one Pd atom on free-standing monolayer InSe with one Se vacancy in the upper face, at its deepest site; r2SCAN+rVV10; Hirshfeld-partitioned spin magnetization on Pd: 0.00 μB; total magnetic moment: 0 μB
one Pd atom on free-standing single-layer 1H-MoS2 with 2 S vacancies at nearest separation across the two faces, at +6% (tensile) biaxial strain, at the saddle point for penetration through the sheet; r2SCAN+rVV10 (remark: the spin state depends on the k-mesh); Hirshfeld-partitioned spin magnetization on Pd: 0.00 μB; total magnetic moment: 0 μB